Simulation summary

compound; symmetry; system; method; result
YSb3S6; P21/m; -; r²SCAN+rVV10; theoretical band gap 1.21 eV
TaW3; Immm; -; r²SCAN, Reuss's bound at 300 K; r2SCAN-calculated K_Reuss at 300 K 284.7 GPa
AgHg2InTe4; I-4; -; r²SCAN+rVV10; "shear elastic modulus 13 GPa; tensile modulus 36 GPa"
Cu16AlB15Se32(100); I-4; -; DFT (r2SCAN); E_surf 1.22 J/m²
TiTaSi(101); Fddd; -; DFT (r2SCAN); WF 4.40 eV
CaAu2P4; Fddd; -; DFT (r2SCAN); B_0 54 GPa
CaTiMo(PO4)3; R3c; -; r²SCAN+U; average volume per atom 13.3 Å3/atom
Ag5Au5Zn2(010); C2/m; -; DFT (r2SCAN); WF 4.52 eV
calcite-type gallium borate(10-14); R-3c; -; r²SCAN+rVV10; E_surf 1.10 J/m²
MnSnSb2O8; Cmmm; neutral O vacancy; DFT (r2SCAN); net magnetic moment of the vacancy supercell relative to the pristine supercell 0.26 μ_B
YbAu3(012); Pmmn; -; DFT (PBEsol); E_surf 1.09 J/m²
Tb2Ni2Zn(001); Immm; non-spin-polarized; DFT (r2SCAN); E_surf 1.26 J/m²